Simulation summary

Formula; Symmetry; Case; Functional; Calculated E_gap [eV]
Mg4IrRhGe2(11-20) surface; No. 187; slab thickness = 8.5 Å; hybrid DFT (HSE06); 0.00